First-principles data

With harmonic transition-state theory on RPBE//rev-vdW-DF2, we obtain for the decomposition of adsorbed Mo((CH3)3CN)2Cl2 into Mo(CH3C(CH2)(CH3)N)((CH3)3CN)Cl2* plus H* on molybdenum ((110) facet) preloaded with 6.8 Cl per square nanometre (1.75 nm² cell) (remark: may be too fast, as any rise to the separated fragments isn't counted) a log10 of the reaction probability per collision from the gas (300 °C, if the layer doesn't block it) of -39.3. Calculations on the elementary step H2O* → OH* + H* on CO-covered Ru(0001) with 9.8 preadsorbed CO per nm² (1.02 nm² cell) with harmonic transition-state theory on r²SCAN+rVV10//rev-vdW-DF2 (remark: the same calculation in rev-vdW-DF2 missed its lab check on clean surfaces' barriers; any barrier to entering the layer is left out) yield a log10 of the reaction probability per collision from the gas (300 °C, if the layer doesn't block it) of -4.2. With harmonic transition-state theory on r²SCAN+rVV10//rev-vdW-DF2, we obtain for the reaction HCHO* → HCO* + H* on Rh(111) precovered with 6.0 Cl per nm² (1.01 nm² cell) (remark: the same calculation in rev-vdW-DF2 missed its lab check on clean surfaces' barriers; any barrier to entering the layer is left out; the slab's lower magnetic state isn't used) a log10 of the reaction probability per collision from the gas (300 °C, if the layer doesn't block it) of 0.0.